Computed values

We ran HISS on a regular Si atom (as a self-trapping site) near the interface of HfO2/nitrided SiO2 on Si(001) (1.2 Å into the amorphous SiO2 from interface 2, the first interface of SiO2 with HfO2, at a site bonded to 4 O, Fermi level at the VBM of Si) (remark: one site in one model; not checked against measurements) and found that its relative formation energy at q = 0, referenced to the neutral site as built is 0.00 eV.
When a normal Si-Si bond near the SiO2/Si0.75Ge0.25(001) interface (relaxed Si0.75Ge0.25) (1.3 Å into the Si0.75Ge0.25 from interface 2, at a site bonded to 2 O + 2 Si, Fermi level at the VBM of Si0.75Ge0.25) is calculated with hybrid DFT (HSE06) (remark: one site in one model; not checked against measurements), the relative formation energy at q = 0, referenced to the neutral site as built is 0.00 eV.
We ran HISS on a regular Si atom (as a self-trapping site) near the interface of SiO2 on Si(001) (model 2) (4.9 Å into the amorphous SiO2 from interface 2, at a site bonded to 4 O, Fermi level at the VBM of Si) (remark: one site in one model; not checked against measurements) and found that its relative formation energy at q = 0, referenced to the neutral site as built is 0.00 eV.
We ran hybrid DFT (HSE06) on a regular Si atom (as a self-trapping site) near the interface of amorphous HfO2 on amorphous SiO2 (2.9 Å into the amorphous SiO2 from interface 1, at a site bonded to 4 O, Fermi level at the VBM of amorphous HfO2) (remark: one site in one model; not checked against measurements) and found that its relative formation energy at q = 0, referenced to the neutral site as built is 0.00 eV and its relative formation energy at q = -1, referenced to the neutral site as built is 6.28 eV.